DFT results

formula & symmetry & case & method & remark & result \\
\hline
Co$_{4}$GaAl$_{3}$ & Pmmm, #47 & - & optPBE-vdW & - & density of electronic states g(E) within roughly 0.4 eV on either side of the Fermi level 0.562 states/eV per atom \\
Ca$_{2}$YCu$_{9}$ & C2/m, #12 & - & HSE06 & - & density of electronic states g(E) within roughly 0.4 eV on either side of the Fermi level 0.399 states/eV per atom \\
D019 WIr$_{3}$ & P6$_{3}$/mmc, #194 & substitutional Co impurity at the Ir site, 1 out of 18 & r2SCAN+rVV10 & - & density of electronic states g(E) within roughly 0.4 eV on either side of the Fermi level 0.563 states/eV per atom \\
BaSr$_{2}$Ca$_{3}$ & P4/mmm, #123 & - & MS1 & - & density of electronic states g(E) within roughly 0.4 eV on either side of the Fermi level 1.394 states/eV per atom \\
L12 PtCu$_{3}$ & - & substitutional Cd impurity at the Pt site, 1 out of 8 & HSE12s & doubtful & density of electronic states g(E) within roughly 0.4 eV on either side of the Fermi level 0.180 states/eV per atom \\
MnPtCu$_{2}$ & I4/mmm, #139 & substitutional Ga impurity at the Cu site, 10% Ga doping & r2SCAN & - & density of electronic states g(E) within roughly 0.4 eV on either side of the Fermi level 0.322 states/eV per atom; spin polarization near the Fermi level -15.46 %; total spin magnetic moment of the cell 21.3 μ_B; highest spin moment of any atom 4.059 μ_B \\
Hf$_{7}$ZrN$_{8}$ & P-1, #2 & neutral Hf vacancy (site 1 of 4), calculated in a cell of 32 atoms & PBEsol & - & density of electronic states g(E) within roughly 0.4 eV on either side of the Fermi level 0.259 states/eV per atom \\
NbAu$_{2}$ & P6/mmm, #191 & substitutional Ag impurity at the Nb site, 1 out of 9 & HISS & - & density of electronic states g(E) within roughly 0.4 eV on either side of the Fermi level 0.304 states/eV per atom \\
Cu$_{4}$O$_{3}$ & I4$_{1}$/amd, #141 & substitutional Mo impurity at the Cu site (2-fold site), 1 out of 16 & PBEsol & doubtful: the cell isn't fully relaxed & density of electronic states g(E) within roughly 0.4 eV on either side of the Fermi level 0.520 states/eV per atom; spin polarization near the Fermi level -3.17 %; total spin magnetic moment of the cell 2.325 μ_B; highest spin moment of any atom 0.850 μ_B \\
FeNi$_{3}$B$_{2}$ & C2, #5 & substitutional Zn impurity at the Ni site (next to 4 B, 4 Fe and 7 Ni), 16.7% Zn doping & AM05 & - & density of electronic states g(E) within roughly 0.4 eV on either side of the Fermi level 0.649 states/eV per atom; spin polarization near the Fermi level -26.89 %; total spin magnetic moment of the cell 3.539 μ_B; highest spin moment of any atom 1.784 μ_B \\
Ca$_{2}$MnRh$_{3}$ & R-3m, #166 & neutral Mn-on-Rh antisite, calculated in a cell of 36 atoms & PBEsol & - & density of electronic states g(E) within roughly 0.4 eV on either side of the Fermi level 0.746 states/eV per atom; spin polarization near the Fermi level -2.35 %; total spin magnetic moment of the cell 3.642 μ_B; highest spin moment of any atom 3.284 μ_B \\
MnCoPt6 & P4/mmm & neutral Pt vacancy (next to 4 Mn and 8 Pt), 32-atom cell & r2SCAN & not the ground state & density of electronic states g(E) within roughly 0.4 eV on either side of the Fermi level 0.749 states/eV per atom; spin polarization near the Fermi level -5.14 %; highest spin moment of any atom 4.200 μ_B \\
YCu$_{4}$P$_{2}$ & P4$_{2}$/mnm, #136 & neutral P-on-Cu antisite, calculated in a cell of 28 atoms & HISS & - & density of electronic states g(E) within roughly 0.4 eV on either side of the Fermi level 0.159 states/eV per atom \\
Sn$_{2}$AsTe & P-3m1, #164 & substitutional P impurity at the Te site (site 2 of 2), 1 out of 9 & HSE03 & - & density of electronic states g(E) within roughly 0.4 eV on either side of the Fermi level 0.415 states/eV per atom \\
Mn$_{3}$CuFe$_{6}$Al$_{6}$ & C2, #5 & - & PBEsol & doubtful & density of electronic states g(E) within roughly 0.4 eV on either side of the Fermi level 1.063 states/eV per atom; spin polarization near the Fermi level -4.93 %; highest spin moment of any atom 0.963 μ_B; ΔE$_{mix}$ vs. Immm Mn$_{2}$Fe$_{3}$Al$_{3}$ and Immm Cu$_{2}$Fe$_{3}$Al$_{3}$ 42.77 meV/atom \\
Pd$_{2}$AuAgSn$_{4}$ & P-3m1, #164 & neutral Au vacancy, calculated in a cell of 32 atoms & BEEF-vdW & - & density of electronic states g(E) within roughly 0.4 eV on either side of the Fermi level 0.438 states/eV per atom \\